With Boltzmann equation in the hybrid HSE06, we obtain for V2SiO5 (Fddd, #70) (temperature: 600) a HSE06 mean relative line width of the phonon modes at 600 K from the Peierls-Boltzmann equation of 2.79 % and a wave-like tunneling fraction of κL at 600 K from the Boltzmann transport equation with HSE06 of 14.91 %.